DFT results

LDA run on Ba4As2O (I4mm) finished: formation energy from the elements = -1.8 eV/atom